We ran r2SCAN+rVV10 on a film of BaMg2Bi2(0001) [P-3m1] on BaCu2O2(001) [I41/amd] and found that its work of separation (WoS) is 1.55 J/m² and its shortest nearest-neighbor distance across the interface is 1.92 Å.
We ran r2SCAN+rVV10 on P42/mnm RuIn3(001) on Fm-3m CaO(100) and found that its work of separation (WoS) is 0.730 J/m², its shortest nearest-neighbor distance across the interface is 2.24 Å and its interface dipole Δ is 1.59 eV.
We ran r2SCAN+rVV10 on Pm-3n Nb3Au(100) on C2/m TaSb2(20-1) and found that its work of separation (WoS) is 2.69 J/m², its shortest nearest-neighbor distance across the interface is 2.73 Å and its Φ(film) − Φ(substrate) is -0.317 eV.
When a film of Pt(100) [Fm-3m] on Fe(100) [Im-3m], coincidence cell 3 is calculated with r2SCAN+rVV10, the work of separation (WoS) is 6.27 J/m², the shortest nearest-neighbor distance across the interface is 2.57 Å and the Φ(film) − Φ(substrate) is 1.95 eV.
We ran r2SCAN+rVV10 on a film of CaHBr(001) [P4/nmm] on Cu2ZnSnS4(001) [I-4], coincidence cell 2 and found that its work of separation (WoS) is 0.358 J/m², its shortest nearest-neighbor distance across the interface is 2.93 Å and its interface dipole Δ is -0.479 eV.
When P42/mnm GeO2(100) on Ia-3 Mg3P2(110) is calculated with r2SCAN+rVV10, the work of separation (WoS) is 1.62 J/m², the shortest nearest-neighbor distance across the interface is 1.90 Å and the interface dipole Δ is 1.06 eV.
When a film of LaGa2(10-11) [P6/mmm] on SrZrO3(110) [Pm-3m] is calculated with r2SCAN+rVV10, the shortest nearest-neighbor distance across the interface is 2.31 Å and the interface dipole Δ is 0.689 eV.
When F-43m TmNiSb(110) on F-43m ZnSe(110) is calculated with r2SCAN+rVV10 with HSE06 band edges (remark: 4f levels left out), the valence band step from the substrate to the film is 1.07 eV and the conduction band step from the substrate to the film is -0.887 eV.